Simulation summary

## Cd₂Na₂Rb₂Te₃Se (#6)
PBEsol results
density: 4.468 g/cm³
mean nearest-neighbour distance: 2.988 angstrom
unit-cell parameter a: 6.712 angstrom
lattice constant b: 6.678 angstrom
unit-cell parameter c: 8.128 angstrom
conventional unit cell angle β: 112.8 degrees

## SnZnO₃ (#62)
r²SCAN results
density: 6.970 g/cm³
mean nearest-neighbour distance: 2.018 angstrom
unit-cell parameter a: 5.333 angstrom
lattice constant b: 7.822 angstrom
unit-cell parameter c: 5.302 angstrom
mean bond length at the Sn site for 6-fold coordination: 2.073 angstrom

## Ti6CuRhPt4 (I4/mmm)
r²SCAN results
density: 11.42 g/cm³
mean nearest-neighbour distance: 2.727 angstrom
unit-cell parameter a: 3.970 angstrom
unit-cell parameter c: 22.77 angstrom
mean bond length at the Rh site for 12-fold coordination: 2.732 angstrom
mean bond length at the Cu site for 12-fold coordination: 2.732 angstrom

## SnAgCuS₂Se (#4)
r²SCAN results
density: 5.176 g/cm³
mean nearest-neighbour distance: 2.374 angstrom
unit-cell parameter a: 6.910 angstrom
lattice constant b: 6.635 angstrom
unit-cell parameter c: 6.971 angstrom
conventional unit cell angle β: 119.6 degrees

## Pd₈TeS (#81)
r²SCAN results
density: 10.47 g/cm³
mean nearest-neighbour distance: 2.429 angstrom
unit-cell parameter a: 5.293 angstrom
unit-cell parameter c: 5.721 angstrom
mean bond length at the S site for 8-fold coordination: 2.416 angstrom
mean bond length at the Te site for 8-fold coordination: 2.593 angstrom

## ZnGeWO₆ (#163)
PBEsol results
density: 7.598 g/cm³
mean nearest-neighbour distance: 1.931 angstrom
unit-cell parameter a: 4.938 angstrom
unit-cell parameter c: 8.647 angstrom
mean bond length at the Ge site for 6-fold coordination: 1.908 angstrom

## Ga₂AlLi₃O₆ (#12)
PBEsol results
density: 4.560 g/cm³
mean nearest-neighbour distance: 1.985 angstrom
unit-cell parameter a: 4.989 angstrom
lattice constant b: 8.639 angstrom
unit-cell parameter c: 5.068 angstrom
conventional unit cell angle β: 109.2 degrees

## Pd2Au4InSn7 (P1)
PBEsol results
density: 10.26 g/cm³
mean nearest-neighbour distance: 2.715 angstrom
unit-cell parameter a: 6.793 angstrom
lattice constant b: 6.911 angstrom
unit-cell parameter c: 7.998 angstrom
mean bond length at the Sn site for 5-fold coordination: 2.788 angstrom